Simulation summary

CaIrIn6 (P4/mmm) by r2SCAN => plasma frequency 5.07 eV, rms Fermi velocity 8.62 ×10⁵ m/s, resistivity times mean free path 17.1 ×10⁻¹⁶ Ω m², lowest plasma frequency 5.02 eV, highest plasma frequency 5.09 eV, resistivity times mean free path along best axis 16.3 ×10⁻¹⁶ Ω m²
TlAlW2O8 (P-3m1) by r2SCAN => field gradient Vzz (Tl) -7.80 ×10²¹ V/m², field gradient's asymmetry (Tl) 0.00, field gradient Vzz (Al) -0.043 ×10²¹ V/m², field gradient's asymmetry (Al) 0.00, quadrupole coupling size (Al) 0.151 MHz, highest NQR line (Al) 0.045 MHz
GeNdSi (#74) by r2SCAN => interband ε2 (0.5 eV) 65, interband ε2 (0.75 eV) 54, interband ε2 (1 eV) 43, interband ε2 (1.25 eV) 38, interband ε2 (1.5 eV) 30, interband ε2 (2 eV) 18
Cu3Au7Al2 (P-1) by r2SCAN => mean Bader charge (Cu) 0.27 e, mean Bader charge (Au) -0.66 e, mean Bader charge (Al) 1.90 e
Ag₄CaP₂ (#166) by r2SCAN => elastic constant (C11) 132 GPa, elastic constant (C12) 78.2 GPa, elastic constant (C13) 45.1 GPa, elastic constant (C33) 98.7 GPa, elastic constant (C44) 22.1 GPa, elastic constant (C14) 13.7 GPa
C₈H₂₀NiO₈ (#2) by HSE06 => computed band gap 6.10 eV
FePRu (#129) by r2SCAN => volume 12.3 Å³ per atom
C₃₂H₂₈N₄NiO₈ (#2) by r2SCAN+rVV10 => shear modulus 8.0 GPa, Young's modulus 20.9 GPa, Poisson ratio 0.30, density 1.54 g/cm³, hydrostatic bulk modulus 12.4 GPa, universal anisotropy index 5.7
Al₁₆Ru₇Sc₆ (#225) by r2SCAN => reflectance (450 nm) 41 %, reflectance (550 nm) 49 %, reflectance (633 nm) 52 %, reflectance (650 nm) 55 %
Au₂ScZn₂ (#11) by r2SCAN => states at the Fermi level 0.31 per eV per atom
K2Li4SbP (Pmm2) by r2SCAN => volume 24.6 Å³ per atom
Ga₄Mn₂Ti (#139) by r2SCAN => interband ε2 (3 eV) 17, interband ε2 (5 eV) 12
BrF₂KO₂ (#63) by r2SCAN shifted to the HSE06 gap => refractive index at 589 nm (along a) 1.64, refractive index at 589 nm (along b) 1.45, refractive index at 589 nm (along c) 1.65
BLa₂Pt₈ (#38) by r2SCAN => reflectance (450 nm) 54 %, reflectance (550 nm) 59 %, reflectance (633 nm) 62 %, reflectance (650 nm) 62 %
Ba4PdAg3 (Pmm2) by r2SCAN => formation energy -0.34 eV per atom
AlCuGeS₄ (#82) by r2SCAN => mean Bader basin volume (Cu) 13.9 Å³, mean Bader basin volume (Al) 5.3 Å³, mean Bader basin volume (Ge) 12.9 Å³, mean Bader basin volume (S) 27.7 Å³
LaEuIr2B2N2 (P4mm) by r2SCAN => volume 13.9 Å³ per atom
Ru₂V₅W (#139) by r2SCAN (remark: metallic, and in good metals electrons carry most of the heat) => bulk over shear modulus 2.50, longitudinal sound speed 6.29 km/s, transverse sound speed 3.22 km/s, mean sound speed 3.60 km/s, Debye temperature 450 K, minimum lattice thermal conductivity 1.2 W/(m K)
C₈H₁₁Br₃Ti (#2) by r2SCAN+rVV10 => energy above hull 53 meV/atom, cohesive energy 4.56 eV/atom, density 2.31 g/cm³
AuCaIn (#187) by r2SCAN => resistivity times mean free path along worst axis 14.9 ×10⁻¹⁶ Ω m²
GdNi₂P₂ (#139) by r2SCAN => absorption of a small sphere in water (400 to 700 nm) 17 μm²/μm³, absorption of a small sphere in water (700 to 1350 nm) 6.1 μm²/μm³
ordered Zr₀.₅Ti₀.₅O₂ (#14) by r2SCAN => distance to the next valence band 0.47 eV
ILiO₆Ra₂ (#225) by r2SCAN shifted to the HSE06 gap => refractive index at long wavelengths 1.89, electronic permittivity 3.55, refractive index at 589 nm 1.91, Abbe number 45, onset of direct absorption at 1 per μm 4.59 eV, computed onset above band gap 0.59 eV
N₇P₄Rb (#62) by r2SCAN => mean Bader charge (Rb) 0.86 e, mean Bader charge (P) 3.65 e, mean Bader charge (N) -2.21 e
Ga₂NbTi₃ (#123) by r2SCAN => states at the Fermi level per eV per atom of its element (Ti 3d) 0.93, states at the Fermi level per eV per atom of its element (Nb 4d) 0.79, states at the Fermi level per eV per atom of its element (Ga 4s) 0.012, states at the Fermi level per eV per atom of its element (Ga 4p) 0.26
AlNi₂Y₆ (#71) by r2SCAN => interband ε2 (0.5 eV) 54, interband ε2 (0.75 eV) 46, interband ε2 (1 eV) 38, interband ε2 (1.25 eV) 31, interband ε2 (1.5 eV) 25, interband ε2 (2 eV) 17
CuNb₅Pt₄ (#123) by r2SCAN => field gradient Vzz (Cu) -2.28 ×10²¹ V/m², field gradient's asymmetry (Cu) 0.00, quadrupole coupling size (Cu) 12.1 MHz, highest NQR line (Cu) 6.05 MHz
Nb3RhC (Cmcm) by r2SCAN => formation energy -0.48 eV per atom
BaCoLu₂O₅ (#62) by r2SCAN+U => electron effective mass 7.40 electron masses
Cs2RbYF6 (P-1) by r2SCAN => formation energy -3.58 eV per atom
C12H18Co3N4O18 (P-1) by r2SCAN+U+rVV10 => effective density of valence states at 300 K 4.7e+20 per cm³, distance to the next valence band of its spin 0.05 eV, distance to the valence top of the other spin 0.18 eV
BaCuAuGe2 (I-4m2) by r2SCAN => field gradient Vzz (Ba) 0.05 ×10²¹ V/m², field gradient's asymmetry (Ba) 0.00, quadrupole coupling size (Ba) 0.275 MHz, highest NQR line (Ba) 0.138 MHz, field gradient Vzz (Cu) -0.11 ×10²¹ V/m², field gradient's asymmetry (Cu) 0.00